Calculations on InₓAl₁₋ₓAs (x = 0.5)/InₓAl₁₋ₓAs (x = 0.1875), pseudomorphic on In₀.₆₂₅Al₀.₃₇₅As(001) with HSE06 with spin–orbit coupling yield an electron barrier from the first layer into the second of 0.276 eV, a hole barrier from the first layer into the second of 0.0553 eV, a calculated first layer's gap of 1.35 eV and a calculated second layer's gap of 1.68 eV.
With HSE06 with spin–orbit coupling, we obtain for In₀.₉₃₇₅Al₀.₀₆₂₅As₀.₃₁₂₅P₀.₆₈₇₅/ZnTe, pseudomorphic on InAs₀.₅P₀.₅(110) (remark: this method failed a lab check: barrier for electrons) an electron barrier from the first layer into the second of 1.30 eV.